Simulation summary

r²SCAN run on InAl5Sb6 [P3m1] finished: lowest optical phonon at the zone centre (negative if imaginary) = 29.18 cm⁻¹
SevenNet-l3i5 (machine-learned potential) run on TiVW [I4mm, no. 107] finished: elastic constant C44 = 31.34 GPa, Poisson's ratio (Hill average) = 0.389, longitudinal speed of sound in a polycrystal = 4.531 km/s, transverse speed of sound in a polycrystal = 1.932 km/s, elastic Debye temperature = 261.8 K